First-principles data

An Os(Zr) center in m-ZrO₂ (charge -1, spin 1/2, about C1 symmetry, nucleus: Zr with 7 O at 2.04 to 2.29 Å, 3.34 Å from the atom with the most spin) was studied in DD-PBE0 on HSE06 geometries (remark: hardly checked against measurements for such a metal; the isotropic part lacks core polarization), where its ⁹¹Zr dipolar hyperfine term T (A∥ = a_iso + 2T) equals -0.71 MHz. Within r2SCAN on HSE06 geometries, the V(O)–V(Si) center in zircon-type ZrSiO₄ (charge -1, spin 1/2, about C1 symmetry, nucleus: Zr with 8 O at 2.00 to 2.40 Å, 2.15 Å from the atom with the most spin) (remark: this charge is never the stable one; the isotropic part lacks core polarization; in a test radical the isotropic part was over 25% off the all-electron value) is found to have a ⁹¹Zr dipolar hyperfine term T (A∥ = a_iso + 2T) of -1.97 MHz. Within r2SCAN on HSE06 geometries, the Zr(Al)–Hᵢ center in corundum (Al₂O₃) (charge -2, spin 1, about C3 symmetry, nucleus: Zr with 1 H at 1.78 Å and 6 O at 2.15 to 2.26 Å, part of the defect and with the most spin) (remark: hardly checked against measurements for such a metal; the orbital term is left out, and may be large; the isotropic part lacks core polarization; in a test radical the isotropic part was over 25% off the all-electron value) is found to have a ⁹¹Zr dipolar hyperfine term T (A∥ = a_iso + 2T) of 6.90 MHz. The Y(Zr)–Hᵢ center in ZrHfO₄ in #7 (polar orthorhombic phase, Hf and Zr in alternate (001) planes, charge -1, spin 1/2, about C1 symmetry, nucleus: Zr with 7 O at 2.05 to 2.25 Å, 3.53 Å from the atom with the most spin) was studied in r2SCAN on HSE06 geometries (remark: hardly checked against measurements for such a metal; this charge is never the stable one; the orbital term is left out, and may be large; the isotropic part lacks core polarization; in a test radical the isotropic part was over 25% off the all-electron value), where its ⁹¹Zr dipolar hyperfine term T (A∥ = a_iso + 2T) equals 1.07 MHz. Within PBEsol on HSE06 geometries, the Zr(Si)–Kᵢ center in quartz (SiO₂) in #154 (charge 0, spin 1/2, about C1 symmetry, nucleus: Zr with 4 O at 1.98 to 2.03 Å, part of the defect and with the most spin) (remark: hardly checked against measurements for such a metal; this charge is never the stable one; the orbital term is left out, and may be large; the isotropic part lacks core polarization) is found to have a ⁹¹Zr dipolar hyperfine term T (A∥ = a_iso + 2T) of -9.05 MHz.